Simulation summary

With r2SCAN+rVV10, we obtain for the band of the Si-O stretch of OH bonded to Hf and Si (one mode per cell) at the reacting site before the step O-HfI3* + NH3 → O-HfI2(NH2)* + HI (earlier: HfI4 binds at O-H and loses I as HI) on hydroxylated (101) face of α-cristobalite SiO2 with 4.9 OH nm⁻² present as single silanols (slab model with a cell area of 1.6 nm²) a mean length of the stretching bonds of 1.679 Å and a Cartesian force constant between the bond's two atoms (along the bond) of 18.0 eV/Å².